Calculated properties

PBE0-D3(BJ)/SMD//B3LYP-D4 with no outer waters gives the conversion of aqueous [Pt(H2O)4]²⁺ to [Pt(NO3)(H2O)3]⁺ by uptake of NO3⁻ and loss of H2O (ligand, in any protonation state: nitrate) (remark: the same calculation in ωB97M-V/SMD missed its lab check; the method's mean absolute error on like measurements is 8.8 log units) a log stability constant (log₁₀ K) at 25 °C of 5.2. r2SCAN-D4/SMD//B3LYP-D4 with no outer waters predicts that the binding of F⁻ to [MnF3(H2O)3] in water to give [MnF4(H2O)2]⁻ and H2O (remark: the same calculation in ωB97M-V/SMD missed its lab check; the method's mean absolute error on like measurements is 8.8 log units) has a log stability constant (log₁₀ K) at 25 °C of 16.0. r2SCAN-D4/SMD//B3LYP-D4 with 12 explicit outer waters predicts that the complexation equilibrium [Zn(HO2)(H2O)5]⁺ + HO2⁻ ⇄ [Zn(HO2)2(H2O)3] + 2 H2O in water (ligand, in any protonation state: peroxide) (remark: the same calculation in ωB97M-V/SMD missed its lab check; the method's mean absolute error on like measurements is 1.9 log units) has a log stability constant (log₁₀ K) at 25 °C of 1.7. ωB97M-V/SMD//B3LYP-D4 with no outer waters gives the ligand exchange [Cu(H2O)6]²⁺ + CN⁻ ⇄ [Cu(CN)(H2O)4]⁺ + 2 H2O in aqueous medium (ligand, in any protonation state: cyanide) (remark: this method missed its lab check; the method's mean absolute error on like measurements is 8.1 log units) a log stability constant (log₁₀ K) at 25 °C of 14.5 and a ΔrG° at 25 °C of -82.8 kJ mol⁻¹. ωB97M-V/SMD//B3LYP-D4 with no outer waters gives the formation of [Mn(C2H3N3)(H2O)5]²⁺ from [Mn(H2O)6]²⁺ and C2H3N3 in aqueous solution with release of H2O (ligand, in any protonation state: 1,2,4-triazole) (remark: this method missed its lab check; the method's mean absolute error on like measurements is 8.1 log units) a log stability constant (log₁₀ K) at 25 °C of -0.2 and a ΔrG° at 25 °C of 1.2 kJ mol⁻¹. PBE0-D3(BJ)/SMD//B3LYP-D4 with no outer waters gives the ligand exchange [Sn(H2O)5]²⁺ + C3H3N2⁻ ⇄ [Sn(C3H4N2)(OH)(H2O)2]⁺ + 2 H2O in aqueous medium (ligand, in any protonation state: pyrazole) (remark: the same calculation in ωB97M-V/SMD missed its lab check; the method's mean absolute error on like measurements is 8.8 log units) a log stability constant (log₁₀ K) at 25 °C of 23.5. ωB97M-V/SMD//B3LYP-D4 with 12 explicit outer waters plus a DLPNO-CCSD(T) correction found without them predicts that F⁻ binding to [SnF(H2O)5]³⁺ in water to give [SnF2(H2O)4]²⁺ and H2O (remark: the same calculation in ωB97M-V/SMD missed its lab check; the method's mean absolute error on like measurements is 2.3 log units) has a log stability constant (log₁₀ K) at 25 °C of 10.5. DLPNO-CCSD(T)/CBS//B3LYP-D4 plus ωB97M-V/SMD solvation with no outer waters predicts that complex formation in water (H2P2O7²⁻ + [Al(H2O)6]³⁺ ⇌ [Al(H2P2O7)(H2O)5]⁺ + H2O) (ligand, in any protonation state: pyrophosphate) (remark: the same calculation in ωB97M-V/SMD missed its lab check; the method's mean absolute error on like measurements is 9.5 log units) has a log stability constant (log₁₀ K) at 25 °C of 17.4.